First-principles data

We ran harmonic transition-state theory on rev-vdW-DF2 on CH3OH(ads) → CH3O(ads) + H(ads) on Ru(0001) at a CH2CHCHCH2 precoverage of 2.0 nm⁻² (periodic surface cell of 1.02 square nanometres) (remark: this method missed its lab check on clean surfaces' barriers) and found that its log10 of the forward rate constant in s⁻¹ (200 °C) is 9.2, its log10 of the forward rate constant in s⁻¹ (300 °C) is 9.8, its log10 of the forward rate constant in s⁻¹ (400 °C) is 10.3 and its log10 of the backward rate constant in s⁻¹ (300 °C, per site at unit coverages) is 3.9.
We ran harmonic transition-state theory on r²SCAN+rVV10//rev-vdW-DF2 on MoO2Cl2(ads) → MoOCl2(ads) + O(ads) on Mo(110) at a CO precoverage of 7.1 nm⁻² (periodic surface cell of 1.12 square nanometres) (remark: the same calculation in rev-vdW-DF2 missed its lab check on clean surfaces' barriers; it may split as it lands; may be too fast, as any rise to the separated fragments isn't counted) and found that its log10 of the forward rate constant in s⁻¹ (200 °C) is 8.6, its log10 of the forward rate constant in s⁻¹ (300 °C) is 9.4 and its log10 of the forward rate constant in s⁻¹ (400 °C) is 9.9.
We ran harmonic transition-state theory on rev-vdW-DF2 on the reaction TiCp2* → Ti(Cp)* + (Cp)* on Si/Ti-terminated C54-TiSi2(131) (axes a < b < c) (remark: this method missed its lab check on barriers; an adsorbate's ring lies on the surface, and has nearly left its metal) and found that its log10 of the forward rate constant in s⁻¹ (200 °C) is 4.7, its log10 of the forward rate constant in s⁻¹ (300 °C) is 6.1 and its log10 of the forward rate constant in s⁻¹ (400 °C) is 7.1.
We ran harmonic transition-state theory on optB88-vdW//rev-vdW-DF2 on the reaction Al(iPr-amd)I* → Al(iPr-amd)* + I* on Al-terminated NiAl(100) (iPr-amd: N,N'-diisopropylacetamidinate) (remark: the same calculation in rev-vdW-DF2 missed its lab check on barriers; the barrier may be far too high, as the top wasn't joined to the reactant; no saddle, as the path falls straight to the products) and found that its log10 of the forward rate constant in s⁻¹ (200 °C) is 8.6, its log10 of the forward rate constant in s⁻¹ (300 °C) is 9.3, its log10 of the forward rate constant in s⁻¹ (400 °C) is 9.8 and its log10 of the backward rate constant in s⁻¹ (300 °C, per site at unit coverages) is 7.6.
When the reaction Ir(C2H4)2(acac)* → Ir(CH3C(O)CC(CH3)O)(C2H4)2* + H* on Ir(211) precovered with 7.7 O per nm² (1.82 nm² cell, acac: acetylacetonate) is calculated with harmonic transition-state theory on RPBE//rev-vdW-DF2 (remark: may be too fast, as any rise to the separated fragments isn't counted; the reactant is unbound in this method, so this means little), the log10 of the forward rate constant in s⁻¹ (200 °C) is -12.3, the log10 of the forward rate constant in s⁻¹ (300 °C) is -8.1 and the log10 of the forward rate constant in s⁻¹ (400 °C) is -5.1.
When Al(CH3)Cl2* → Al(CH3)Cl* + Cl*, Al/Cu-terminated θ-CuAl2(101) is calculated with harmonic transition-state theory on RPBE//rev-vdW-DF2, the log10 of the forward rate constant in s⁻¹ (200 °C) is 13.0, the log10 of the forward rate constant in s⁻¹ (300 °C) is 13.1, the log10 of the forward rate constant in s⁻¹ (400 °C) is 13.1, the log10 of the backward rate constant in s⁻¹ (300 °C, per site at unit coverages) is 12.4 and the log10 of the reaction probability per collision from the gas (300 °C) is -0.1.
When the reaction Zr(CH3O)(MeCp)* → Zr(CH3O)* + (MeCp)* on Al-terminated D023-ZrAl3(110) is calculated with harmonic transition-state theory on r²SCAN+rVV10//rev-vdW-DF2 (remark: the same calculation in rev-vdW-DF2 missed its lab check on barriers; DFT didn't follow the whole path; the saddle is mainly another motion than the bond's breaking), the log10 of the forward rate constant in s⁻¹ (200 °C) is -7.7, the log10 of the forward rate constant in s⁻¹ (300 °C) is -3.8, the log10 of the forward rate constant in s⁻¹ (400 °C) is -1.1 and the log10 of the backward rate constant in s⁻¹ (300 °C, per site at unit coverages) is 7.4.
When the reaction CH3CH(CH3)OH* → CH3CH(CH3)O* + H* on Rh(111) precovered with 9.9 F per nm² (1.01 nm² cell) is calculated with harmonic transition-state theory on RPBE//rev-vdW-DF2 (remark: may be too fast, as any rise to the separated fragments isn't counted), the log10 of the forward rate constant in s⁻¹ (200 °C) is -1.8, the log10 of the forward rate constant in s⁻¹ (300 °C) is 1.0 and the log10 of the forward rate constant in s⁻¹ (400 °C) is 3.0.
When CH3CH(CH2)CH3 transfer from Al(CH3CH(CH2)CH3)3Cl* to RuCl(CO)3* forming Al(CH3CH(CH2)CH3)2Cl* and Ru(CH3CH(CH2)CH3)Cl(CO)3* on Al/Ru-terminated RuAl(110) is calculated with harmonic transition-state theory on optB88-vdW//rev-vdW-DF2 (remark: the same calculation in rev-vdW-DF2 missed its lab check on barriers; a much lower path may exist), the log10 of the forward rate constant in s⁻¹ (200 °C, per site at unit coverages) is -6.2, the log10 of the forward rate constant in s⁻¹ (300 °C, per site at unit coverages) is -2.6 and the log10 of the forward rate constant in s⁻¹ (400 °C, per site at unit coverages) is -0.1.
When the reaction AlF2* → AlF* + F* on Pt(111) is calculated with harmonic transition-state theory on RPBE//rev-vdW-DF2, the log10 of the forward rate constant in s⁻¹ (200 °C) is -6.6, the log10 of the forward rate constant in s⁻¹ (300 °C) is -3.3, the log10 of the forward rate constant in s⁻¹ (400 °C) is -1.0 and the log10 of the backward rate constant in s⁻¹ (300 °C, per site at unit coverages) is 10.1.
We ran harmonic transition-state theory on r²SCAN+rVV10//rev-vdW-DF2 on the surface step ZrBr4* + SiH3* → ZrBr3* + SiH3Br* at the Si-terminated (021) surface of ZrSi2 (axes c < a < b) (remark: the same calculation in rev-vdW-DF2 missed its lab check on barriers; the saddle is only one stage's, and another may be higher; a lower path, on which other bonds change too, may exist; the barrier may be too low, as DFT didn't follow the whole path; DFT didn't follow the whole path) and found that its log10 of the forward rate constant in s⁻¹ (200 °C, per site at unit coverages) is -4.6, its log10 of the forward rate constant in s⁻¹ (300 °C, per site at unit coverages) is -1.5, its log10 of the forward rate constant in s⁻¹ (400 °C, per site at unit coverages) is 0.7 and its log10 of the backward rate constant in s⁻¹ (300 °C, per site at unit coverages) is 5.7.
We ran harmonic transition-state theory on r²SCAN+rVV10//rev-vdW-DF2 on the reaction Si3H8* → SiH3SiH2* + SiH3* on Si-terminated tetragonal MoSi2(112) precovered with 3.6 (Cp) per nm² (periodic surface cell of 1.65 square nanometres) (remark: the same calculation in rev-vdW-DF2 missed its lab check on clean surfaces' barriers; the barrier may be too high, as the path starts above the reactants' lowest state; the layer rearranges into a higher form than its reference, and a lower one may exist; the search may have missed a lower arrangement of the layer) and found that its log10 of the forward rate constant in s⁻¹ (200 °C) is -6.6, its log10 of the forward rate constant in s⁻¹ (300 °C) is -3.5, its log10 of the forward rate constant in s⁻¹ (400 °C) is -1.3 and its log10 of the reaction probability per collision from the gas (300 °C, if the layer doesn't block it) is -17.1.
When IrF6* → IrF5* + F* on Si-terminated IrSi(011) (b < a < c) with 7.6 Si nm⁻² preadsorbed (periodic surface cell of 1.57 square nanometres) is calculated with harmonic transition-state theory on RPBE//rev-vdW-DF2 (remark: the surface itself rearranges; an adsorbed state may be short-lived; it may split as it lands; may be too fast, as any rise to the separated fragments isn't counted; further bonds break past the saddle), the log10 of the forward rate constant in s⁻¹ (200 °C) is 12.2, the log10 of the forward rate constant in s⁻¹ (300 °C) is 12.3 and the log10 of the forward rate constant in s⁻¹ (400 °C) is 12.5.
When the reaction COOH* → CO2* + H* on Al/Cu-terminated η2-CuAl(001) (axes b < c < a) is calculated with harmonic transition-state theory on r²SCAN+rVV10//rev-vdW-DF2 (remark: the same calculation in rev-vdW-DF2 missed its lab check on barriers), the log10 of the forward rate constant in s⁻¹ (200 °C) is 2.9, the log10 of the forward rate constant in s⁻¹ (300 °C) is 4.6, the log10 of the forward rate constant in s⁻¹ (400 °C) is 5.8 and the log10 of the backward rate constant in s⁻¹ (300 °C, per site at unit coverages) is -0.2.
When the reaction HfHCpCl* → HfHCl* + (Cp)* on Hf/N-terminated HfN(100) is calculated with harmonic transition-state theory on optB88-vdW//rev-vdW-DF2 (remark: the same calculation in rev-vdW-DF2 missed its lab check on barriers; close to its periodic image, so may depend on the cell's size; a much lower path may exist; DFT didn't follow the whole path), the log10 of the forward rate constant in s⁻¹ (200 °C) is -1.5, the log10 of the forward rate constant in s⁻¹ (300 °C) is 1.1, the log10 of the forward rate constant in s⁻¹ (400 °C) is 2.9 and the log10 of the backward rate constant in s⁻¹ (300 °C, per site at unit coverages) is 6.7.
We ran harmonic transition-state theory on RPBE//rev-vdW-DF2 on Si3H8* ⟶ SiH3SiH2SiH2* + H* on a 4.0 nm⁻² Cp-precovered, Si-terminated CoSi2(111) surface (periodic surface cell of 1.49 square nanometres) (remark: the layer has a lower arrangement that the search missed; the reactant is unbound in this method, so this means little) and found that its log10 of the forward rate constant in s⁻¹ (200 °C) is -8.5, its log10 of the forward rate constant in s⁻¹ (300 °C) is -5.0 and its log10 of the forward rate constant in s⁻¹ (400 °C) is -2.4.
When CH2NCH2_ads → CH2NCH_ads + H_ads on aluminum-terminated Ni2Al3(10-11) is calculated with harmonic transition-state theory on rev-vdW-DF2 (remark: this method missed its lab check on barriers), the log10 of the forward rate constant in s⁻¹ (200 °C) is 6.3, the log10 of the forward rate constant in s⁻¹ (300 °C) is 7.5, the log10 of the forward rate constant in s⁻¹ (400 °C) is 8.3 and the log10 of the backward rate constant in s⁻¹ (300 °C, per site at unit coverages) is 7.4.
We ran harmonic transition-state theory on r²SCAN+rVV10//rev-vdW-DF2 on the splitting of adsorbed HfBr3 into adsorbed HfBr2 and one bromine adatom on the silicon-terminated (210) face of HfSi (axis lengths b < c < a) (remark: the same calculation in rev-vdW-DF2 missed its lab check on barriers; the saddle has no imaginary mode on a rigid slab) and found that its log10 of the forward rate constant in s⁻¹ (200 °C) is 4.9, its log10 of the forward rate constant in s⁻¹ (300 °C) is 6.2, its log10 of the forward rate constant in s⁻¹ (400 °C) is 7.1 and its log10 of the backward rate constant in s⁻¹ (300 °C, per site at unit coverages) is 11.4.